bare Ru(0001), surface Ru atom (bonded to H and 9 Ru; level with the adsorbate-free surface's top heavy atom; one of 2 alike) beside reacted SiH2 (split into SiH (on Ru) and H (on Ru)), coverage 0.99 per nm² by PBEsol ΔSCF on r2SCAN+rVV10 geometries (remark: its lab check passed, but had no case like this; other products may be lower) → BE(Ru 3d5/2) relative to the Fermi edge with single-line experimental calibration 279.69 eV, Ru 3d5/2 CLS relative to the substrate component -0.30 eV
bare RuAl (110) substrate, surface Ru atom (bonded to 6 Al and 4 Ru, and to C and S of the adsorbate; 0.2 Å above the adsorbate-free surface's top heavy atom) beside reacted thiophene (rearranged), areal coverage of 1.00 per square nanometer by r2SCAN ΔSCF on r2SCAN+rVV10 geometries (remark: its lab check passed, but had no case like this; its calibration, in a metal, may not carry over; other products may be lower) → BE(Ru 3d5/2) relative to the Fermi edge with single-line experimental calibration 279.32 eV